DFT (r2SCAN) gives shandite Co3InSnS2 a cell volume per atom of 15.4 A^3/atom. r²SCAN+U gives Ca2NiWO6 in P21/c, monoclinic a volumetric mass density of 6.05 g cm⁻³ and an energy above the lowest-energy combination of other phases of -7 meV/atom.